Computed values

scandium germanide (Sc5Ge3) (space group P63/mcm) by r2SCAN meta-GGA => calculated density 4.57 g/cm³, formation energy with respect to competing phases -107 meV/atom, atomisation energy per atom 4.89 eV/atom, N(EF) 0.55 per eV per atom
Rb-Au-Pb compound Rb3AuPb4 (space group P-4m2) by r2SCAN+rVV10 => V/N 41 Å3/atom
LiAlF4 (lithium tetrafluoroaluminate) (space group P21/c) by DFT (PBEsol) (remark: without LO-TO splitting) => maximum zone-center phonon frequency (no LO-TO splitting) 700 cm-1
Li3GeS2Cl (space group P21/m) by r2SCAN meta-GGA => V/N 20 Å3/atom